DFT results

reaction Ni(dmap)2(g) + CH3CH(CH3)OH(g) → Ni(s) + CH3C(CH3)O(g) + 2 HCN(g) + 2 CO(g) + 6 CH4(g), dmap: 1-dimethylamino-2-propoxide by optB88-vdW//rev-vdW-DF2 (remark: this method missed its lab check, putting depositions too far uphill) -> electronic energy change of the reaction, ΔE 2.59 eV, free energy change of the reaction at 200 °C, 1 bar of each gas -5.26 eV, free energy change of the reaction at 300 °C, 1 bar of each gas -6.70 eV, free energy change of the reaction at 400 °C, 1 bar of each gas -8.13 eV
reaction Rh(hfac)(CO)2(g) + 3 O3(g) + 9/2 H2(g) → Rh(s) + CF3CHO(g) + CO2(g) + 3 CO(g) + 3 O2(g) + CH4(g) + H2O(g) + 3 HF(g), hfac: hexafluoroacetylacetonate by r2SCAN+rVV10//rev-vdW-DF2 (remark: this method missed its lab check, putting depositions too far uphill) -> electronic energy change of the reaction, ΔE -11.57 eV, free energy change of the reaction at 200 °C, 1 bar of each gas -14.89 eV, free energy change of the reaction at 300 °C, 1 bar of each gas -15.68 eV, free energy change of the reaction at 400 °C, 1 bar of each gas -16.44 eV
reaction MoCp2Cl2(g) + 10/3 N2O(g) → Mo(s) + 4/3 CpH(g) + 10/3 CO(g) + 10/3 N2(g) + 2 HCl(g) by optB88-vdW//rev-vdW-DF2 (remark: this method missed its lab check, putting depositions too far uphill) -> electronic energy change of the reaction, ΔE -3.04 eV, free energy change of the reaction at 200 °C, 1 bar of each gas -7.98 eV, free energy change of the reaction at 300 °C, 1 bar of each gas -8.88 eV, free energy change of the reaction at 400 °C, 1 bar of each gas -9.78 eV
reaction TiBr4(gas) + 2 SiH3Cl(gas) ⟶ TiSi2(solid) + 4 HBr(gas) + 2 HCl(gas) by rev-vdW-DF2 (remark: this method missed its lab check, putting depositions too far uphill) -> electronic energy change of the reaction, ΔE 4.32 eV, free energy change of the reaction at 200 °C, 1 bar of each gas 2.51 eV, free energy change of the reaction at 300 °C, 1 bar of each gas 2.16 eV, free energy change of the reaction at 400 °C, 1 bar of each gas 1.81 eV
deposition of solid W from one WCl6(g) and 3/2 Si2H6(g), releasing 3 SiCl2(g) and 9/2 H2(g) by rev-vdW-DF2 (remark: this method missed its lab check, putting depositions too far uphill) -> electronic energy change of the reaction, ΔE 0.51 eV, free energy change of the reaction at 200 °C, 1 bar of each gas -3.04 eV, free energy change of the reaction at 300 °C, 1 bar of each gas -3.70 eV, free energy change of the reaction at 400 °C, 1 bar of each gas -4.37 eV
reaction 9 W(s) + WH2Cp2(g) → 10 WC(s) + 6 H2(g) by RPBE//rev-vdW-DF2 (remark: this method missed its lab check, putting depositions too far uphill) -> electronic energy change of the reaction, ΔE -3.11 eV, free energy change of the reaction at 200 °C, 1 bar of each gas -6.76 eV, free energy change of the reaction at 300 °C, 1 bar of each gas -7.25 eV, free energy change of the reaction at 400 °C, 1 bar of each gas -7.74 eV
reaction Ru(dmbd)(CO)3(g) + AlH(CH3)2(g) → RuAl(s) + 25/14 CHCCCH(g) + 3 CO(g) + 5 H2(g) + 6/7 CH4(g), dmbd: 2,3-dimethylbutadiene by optB88-vdW//rev-vdW-DF2 (remark: this method missed its lab check, putting depositions too far uphill) -> electronic energy change of the reaction, ΔE 9.68 eV, free energy change of the reaction at 200 °C, 1 bar of each gas 3.05 eV, free energy change of the reaction at 300 °C, 1 bar of each gas 1.91 eV, free energy change of the reaction at 400 °C, 1 bar of each gas 0.77 eV
reaction Pt(CH3)3Cp(g) + 71/4 O3(g) → Pt(s) + 8 CO2(g) + 21/4 H2(g) + 71/4 O2(g) + 7/4 H2O(g) by optB88-vdW//rev-vdW-DF2 (remark: this method missed its lab check, putting depositions too far uphill) -> electronic energy change of the reaction, ΔE -60.87 eV, free energy change of the reaction at 200 °C, 1 bar of each gas -70.28 eV, free energy change of the reaction at 300 °C, 1 bar of each gas -72.13 eV, free energy change of the reaction at 400 °C, 1 bar of each gas -73.95 eV
reaction MoH2Cp2(g) + Si2H6(g) → MoSi2(s) + 2 CpH(g) + 3 H2(g) by r2SCAN+rVV10//rev-vdW-DF2 (remark: this method missed its lab check, putting depositions too far uphill) -> electronic energy change of the reaction, ΔE -1.61 eV, free energy change of the reaction at 200 °C, 1 bar of each gas -3.36 eV, free energy change of the reaction at 300 °C, 1 bar of each gas -3.71 eV, free energy change of the reaction at 400 °C, 1 bar of each gas -4.07 eV
reaction Cu(hfac)2(g) + SiH(CH3)3(g) → Cu(s) + Si(CH3)3(OC(CF3)(CHC(CF3)(O)))(g) + Hhfac(g), Hhfac: hexafluoroacetylacetone (enol), hfac: hexafluoroacetylacetonate by r2SCAN+rVV10//rev-vdW-DF2 (remark: this method missed its lab check, putting depositions too far uphill) -> electronic energy change of the reaction, ΔE -1.37 eV, free energy change of the reaction at 200 °C, 1 bar of each gas -1.47 eV, free energy change of the reaction at 300 °C, 1 bar of each gas -1.50 eV, free energy change of the reaction at 400 °C, 1 bar of each gas -1.54 eV
reaction 5 MoOCl4(g) + 13/2 Si2H6(g) → Mo5Si3(s) + 5 SiCl4(g) + 5 SiO(g) + 39/2 H2(g) by optB88-vdW//rev-vdW-DF2 (remark: this method missed its lab check, putting depositions too far uphill) -> electronic energy change of the reaction, ΔE -8.23 eV, free energy change of the reaction at 200 °C, 1 bar of each gas -18.37 eV, free energy change of the reaction at 300 °C, 1 bar of each gas -20.28 eV, free energy change of the reaction at 400 °C, 1 bar of each gas -22.20 eV
reaction Ni(dmap)2(g) + 3/2 [Al(CH3)2Cl]2(g) → NiAl(s) + 1/2 Al(dmap)(CH3)2(g) + 3/2 Al(dmap)Cl2(g) + 5 CH3(g), dmap: 1-dimethylamino-2-propoxide by rev-vdW-DF2 (remark: this method missed its lab check, putting depositions too far uphill) -> electronic energy change of the reaction, ΔE 5.51 eV, free energy change of the reaction at 200 °C, 1 bar of each gas 1.90 eV, free energy change of the reaction at 300 °C, 1 bar of each gas 1.25 eV, free energy change of the reaction at 400 °C, 1 bar of each gas 0.61 eV